DFT results

According to r2SCAN+rVV10, one Ar atom on free-standing monolayer 1H-MoS2 with a vacancy of one Mo and three of its S neighbours (cut from the upper face) (at its local minimum inside the opening) (remark: the defect has reconstructed, with an atom moved to another site) has a calculated gap between the filled and empty levels at Γ (in a periodic sheet of 77 atoms) of 0.99 eV.
At the HSE06-D3(BJ) on r2SCAN+rVV10 geometries level, one He atom on free-standing monolayer h-BN with a 13-atom hole (the three rings about one B) whose 9 rim atoms each carry one H (at the bottom of the physisorption potential well) shows a calculated gap between the filled and empty levels at Γ (in a periodic sheet of 92 atoms) of 5.73 eV.